K2HgSe in Fm-3m; vdW-DF (remark: without LO-TO splitting); ω_max(Γ): 137 cm-1
AgIn2NiBiSb in C2; DFT-HSE06 (remark: without LO-TO splitting); ω_max(Γ): 155 cm-1